Calculated properties

[r²SCAN on HSE06 geometries] wurtzite AlN (P6_3mc), Ca_Al-Ti_Al associate, charge +1, spin 1/2, about C1 symmetry, nucleus: Al with 4 N at 1.85 to 1.90 Å, 1.9 Å from the atom with the most spin, the lower in isotropic coupling's size of 2 such: e²qQ/h of ²⁷Al = 5.40 MHz, net unpaired spin inside the atomic Voronoi polyhedron = -0.006 electrons
[DD-PBE0 on HSE06 geometries] alpha-Al2O3 (R-3c), Co_i, charge +2, spin 3/2, about Ci symmetry, nucleus: Al with 6 O at 1.83 to 2.03 Å, 3.69 Å from the atom with the most spin, mean of 2 alike: e²qQ/h of ²⁷Al = 2.72 MHz, net unpaired spin inside the atomic Voronoi polyhedron = 0.003 electrons